DFT results

DFT (r2SCAN) predicts that Y2Zr3Ir2 [C2/m] has a g(E_F) of 0.97 per eV per atom.

DFT (r2SCAN) predicts that LaY8 [Fmm2] has a g(E_F) of 0.98 per eV per atom.

r2SCAN+rVV10 predicts that CaIn3Bi2 [C2/c] has a g(E_F) of 0.32 per eV per atom.

DFT (r2SCAN) gives Mg8RhBi2 [C2/m] a g(E_F) of 0.32 per eV per atom.

DFT (r2SCAN) predicts that Ba3YIn4 [P4/mmm] has a g(E_F) of 0.61 per eV per atom.

DFT (r2SCAN) predicts that Ni9PdSb2 [P4/mmm] has a g(E_F) of 0.79 per eV per atom.

DFT (r2SCAN) predicts that Ag4SF2 [P2_1/m] has a g(E_F) of 0.014 per eV per atom.

DFT (r2SCAN) gives V2Au [C2/m] a g(E_F) of 0.83 per eV per atom.